We ran r2SCAN on Sc6AlAs2 (P-62m) and found that its ρλ product along the least favorable axis is 53.6 ×10⁻¹⁶ Ω m² and its transport spin polarisation is -20 %.

When Ta4AuC2P (P-6m2) is calculated with r2SCAN, the ρλ product along the least favorable axis is 23.2 ×10⁻¹⁶ Ω m².